r2SCAN+rVV10 run on Ca₂SnS₄ (No. 65) finished: electron density of states mass = 0.35 m_e, effective density of conduction states at 300 K = 5.3e+18 per cm³, distance to the next conduction band = 1.91 eV, hole mass = 0.74 m_e, hole density of states mass = 0.93 m_e, effective density of valence states at 300 K = 2.3e+19 per cm³
DFT (r2SCAN) run on Am4Zr3O12 (P-1) finished: volume = 14.2 Å³/atom
DFT (r2SCAN) run on Fe4RuIr3 (I4/mmm) finished: largest spin moment within a sphere = 3.31 μB, best other order less best altermagnet = -118 meV per magnetic atom
DFT (r2SCAN) run on Y₆CoS₅ (No. 12) finished: log moment slope with log volume = 0.57, hydrostatic bulk modulus = 81.4 GPa